Formula	Space group	System	Theory	Remark	Result
CaCu5-type Co$_{5}$Gd	-	Y replacing Gd, 1 in every 6 substituted	DFT-PBEsol	not the ground state	a-axis length 4.841 Å; lattice constant c 3.908 Å; average bond length at the dopant site (18 nearest neighbors) 3.000 Å; change in cell volume per atom -0.093 %
SnGeS2Se2	P2/m	sheet, 3 layers	HSE03	-	ionization potential (IP) 6.1 eV
trigonal In$_{3}$NiPd	P3m1	(11$\bar{2}$0)-oriented surface, film thickness 6.7 Å	revPBE	doubtful	D(E) averaged from about 0.2 eV below to about 0.2 eV above E$_{F}$ 0.541 states/eV per atom
WMoN2	P63/mmc	S substituting for N, 1 in 16	DFT-PBEsol	-	a-axis length 2.866 Å; lattice constant c 11.48 Å; average bond length at the dopant site (6 nearest neighbors) 2.296 Å; change in cell volume per atom 2.699 %